First-principles data

chd adsorbed on Mo(110) precovered with 2.3 acac per nm², 1.75 nm² cell, acac: acetylacetonate, chd: 1,3-cyclohexadiene by rev-vdW-DF2 (remark: the layer has a lower arrangement that the search missed) => shortest bond from adsorbate C to surface Mo 2.23 Å, shortest bond from adsorbate H to surface Mo 2.13 Å, longest C-C bond length within the adsorbate 1.53 Å